DFT results

When interstitial Be next to Mn substituting for Ga in wurtzite GaN (P6$_3$mc, No. 186) (charge +2, spin 2, about Cs symmetry, nucleus: Ga with 4 N at 1.93 to 1.97 Å, 3.2 Å from the atom with the most spin, mean of 2 alike) is calculated with r2SCAN on HSE06 geometries (remark: the isotropic part lacks core polarization; in a test radical the isotropic part was over 25% off the all-electron value), the isotropic ⁶⁹Ga hyperfine coupling a is 20.6 MHz and the axial ⁶⁹Ga hyperfine coupling b (A∥ = a + 2b) is 1.32 MHz.